Simulation summary

We ran r2SCAN+rVV10 on the reaction HfCp2Me2 → HfC6H8* + C5H5* + CH3* (in which further bonds part too; HfCp2Me2 = bis(cyclopentadienyl)dimethylhafnium) on bare Mo(110) (1.12 nm² cell) (remark: this method missed its lab check on barriers; a higher saddle may lie on the way; other bonds change too; the adsorbed molecule has a nearly broken bond; the saddle covers only part of the step) and found that its reaction barrier from the adsorbed state is 0.14 eV.